Simulation summary

chalcopyrite AgAlS2 (I-42d) by HSE → lattice constant a 5.736 Å, lattice constant c 10.38 Å, density 3.870 g/cm³, mean distance to the nearest neighbour 2.338 Å [experimental value: a = 5.707, c = 10.28 Å (chalcopyrite, 298 K), density 3.94 g/cm³ (chalcopyrite)]
PbSnO3 (I4/mcm), -1.5% biaxial strain in the (001) plane by HSE → lattice constant a 5.621 Å, lattice constant c 8.365 Å, density 9.396 g/cm³, mean distance to the nearest neighbour 2.160 Å, shortest distance from Pb to its first shell of neighbours 2.616 Å, longest distance from Pb to its first shell of neighbours 2.811 Å [experimental value: unstrained PbSnO3 (phase not stated): density 8.1 g/cm³]